Calculated properties

[DFT (r2SCAN)] SSe2Zn3 [Cc, no. 9]: number of electrons in occupied 3d states per Zn atom = 10, occupied Zn 3d band center relative to the valence band maximum = -6.35 eV, number of electrons in occupied 4p states per Se atom = 5.2, occupied Se 4p band center relative to the valence band maximum = -2.38 eV, number of electrons in occupied 3p states per S atom = 5.2, occupied S 3p band center relative to the valence band maximum = -2.93 eV
[r2SCAN shifted to the HSE06 gap] F6IrNaTl [P-31c, no. 163]: calculated onset–gap separation (E_onset − E_gap) = 0.04 eV, direct absorption edge (α = 10 μm⁻¹) = 5.78 eV, direct-transition absorption coefficient α(589 nm) = 5.4 per μm, ideal solar cell efficiency for a 0.5 μm thick absorber with direct absorption only = 8.5 %